Simulation summary

Formula  Symmetry  System  Theory  Result
AuAgZn2  Fm-3m  -  GGA-PBEsol  near-Fermi-level density of states (DOS, window half-width ≈ 0.2 eV) 0.235 states/eV per atom; average Fermi velocity 14.31 10⁵ m/s
ordered SnSSe0.5Te0.5  Cm  2D slab, 2 layers thick  rVV10  near-Fermi-level density of states (DOS, window half-width ≈ 0.2 eV) 0.246 states/eV per atom
Ag  -  (0001)-cut slab, ~7 Å thick, outermost Ag replaced by Cu  RPBE  near-Fermi-level density of states (DOS, window half-width ≈ 0.2 eV) 0.360 states/eV per atom
Pd (111) surface  -  13.4 Å thick  GGA-PBE  near-Fermi-level density of states (DOS, window half-width ≈ 0.2 eV) 2.321 states/eV per atom